DFT results

Q: What does HSE06 hybrid DFT give for AsLa3S3 in P2_1/m, monoclinic (ε_[001] = -1.6%, uniaxial)?
A: The longest distance from La to its first shell of neighbours is 3.138 Å and the mean transverse strain is 0.445 %.

Task: estimate the r2SCAN meta-GGA result for La4GeSi3 in Pmm2 (-1.5% biaxial strain in the (001) plane).
Answer: longest distance from La to its first shell of neighbours 3.326 Å and strain normal to the (001) plane 0.879 %

Q: What does r2SCAN meta-GGA give for the La-Pd-Ag compound La4PdAg3 in Pmm2, orthorhombic (biaxial ε_∥ = +1.5%, (001) plane)?
A: The longest distance from La to its first shell of neighbours is 3.337 Å and the strain normal to the (001) plane is -1.964 %.

Task: estimate the r2SCAN meta-GGA result for the La-Rh-Pd-Sn compound La2Rh2PdSn3 in Amm2, orthorhombic (biaxial ε_∥ = +2%, (001) plane).
Answer: longest distance from La to its first shell of neighbours 3.589 Å and strain normal to the (001) plane -2.342 %

Q: What does r2SCAN meta-GGA give for the La-Pd-Au compound La2Pd3Au4 in Fmmm, orthorhombic (biaxial ε_∥ = -3%, (100) plane)?
A: The longest distance from La to its first shell of neighbours is 3.526 Å and the strain normal to the (100) plane is 2.748 %.

Task: estimate the HSE06 hybrid DFT result for LaYO3 (lanthanum yttrium oxide) in Imma, orthorhombic (biaxial ε_∥ = -1%, (100) plane).
Answer: longest distance from La to its first shell of neighbours 2.455 Å and strain normal to the (100) plane 0.814 %

Q: What does r2SCAN meta-GGA give for the La-Ir-Rh-Au compound La4IrRh3Au2 in Cm, monoclinic (ε_[100] = +2.25%, uniaxial)?
A: The longest distance from La to its first shell of neighbours is 3.499 Å and the mean transverse strain is -0.771 %.

Q: What does r2SCAN meta-GGA give for the La-Sn compound LaSn in Cmcm, orthorhombic?
A: The longest distance from La to its first shell of neighbours is 3.604 Å.

Task: estimate the r2SCAN meta-GGA result for Ba2La2O5 in P21/c (-0.75% biaxial strain in the (001) plane).
Answer: longest distance from La to its first shell of neighbours 2.603 Å and strain normal to the (001) plane 0.643 %